Formula  Symmetry  Case  Functional  Remark  Result
beta-Si3N4  P63/m  interstitial Si, net spin 1 μB at charge -3 and 0 μB at charge -4, in a metastable form at charge -4  DD-r2SCAN  an unsure charge correction; such barriers missed their lab check, and real ones can be far lower  classical electron capture barrier at charge -3 from the configuration coordinate diagram 0.00 eV; Marcus barrier height for electron trapping at the defect with charge -3 0.00 eV
wurtzite GaN  P63mc  vacancy of Ga next to interstitial H, net spin 1 μB at charge -1 and 0 μB at charge -2  r²SCAN  such barriers missed their lab check, and real ones can be far lower  classical electron capture barrier at charge -1 from the configuration coordinate diagram 0.14 eV; Marcus barrier height for electron trapping at the defect with charge -1 0.28 eV; Marcus-theory energy barrier to hole capture, initial charge -2 0.43 eV
monoclinic HfO2  P21/c  In on Hf's site, net spin 2 μB at charge +1 and 1 μB at charge 0  HSE06  the same atoms are lower as another defect; the host also self-traps holes; from an extrapolated curve; such barriers missed their lab check, and real ones can be far lower  Eb,p (classical, CC diagram, q = 0 before capture) 0.11 eV; Marcus-theory energy barrier to hole capture, initial charge 0 0.12 eV
diamond cubic elemental silicon  -  Li-vacancy pair (Liᵢ–V_Si), total magnetization (μB): 2 for q = -1, 1 for q = -2  HSE06  the spin is unsure; from an extrapolated curve; such barriers missed their lab check, and real ones can be far lower  Eb,p (classical, CC diagram, q = -2 before capture) 1.45 eV
4H-SiC  P63mc  interstitial Ti, net spin 1 μB at charge +3 and 2 μB at charge +2  DD-r2SCAN  the carrier changes its orbital on the way; from an extrapolated curve; such barriers missed their lab check, and real ones can be far lower  Eb,p (classical, CC diagram, q = +2 before capture) 0.12 eV
indium gallium zinc oxide  No. 10  vacancy-Ga pair (VO–GaZn), ordered-cation cell, O site, neighbours 2 Ga + 2 Zn, d_avg = 1.99 Å, M = 1 μB (q = +2), M = 0 μB (q = +1), metastable at q = +2  DD-r2SCAN  one charge is never the lowest (negative U); the pair isn't bound at some charges; such barriers missed their lab check, and real ones can be far lower  classical electron capture barrier at charge +2 from the configuration coordinate diagram 0.12 eV; Marcus barrier height for electron trapping at the defect with charge +2 0.04 eV; Eb,p (classical, CC diagram, q = +1 before capture) 0.19 eV; Marcus-theory energy barrier to hole capture, initial charge +1 0.21 eV
α-quartz SiO2  P3221  P on Si's site next to a vacancy of O, net spin 0 μB at charge +1 and 1 μB at charge 0, in a metastable form at charge 0  HSE06  from an extrapolated curve; such barriers missed their lab check, and real ones can be far lower  classical electron capture barrier at charge +1 from the configuration coordinate diagram 0.00 eV; Marcus barrier height for electron trapping at the defect with charge +1 0.00 eV; Marcus-theory energy barrier to hole capture, initial charge 0 1.24 eV
β-Ga2O3  C2/m  vacancy of Ga, on the Ga site with 4 O neighbours at a mean 1.84 Å, net spin 3 μB at charge +2 and 2 μB at charge +1  r²SCAN  the same atoms are lower as another defect; the spin is unsure; one charge would lose its carrier to a band; one vibration describes it poorly; the host also self-traps holes; from an extrapolated curve; such barriers missed their lab check, and real ones can be far lower  Eb,p (classical, CC diagram, q = +1 before capture) 0.41 eV; Marcus-theory energy barrier to hole capture, initial charge +1 0.32 eV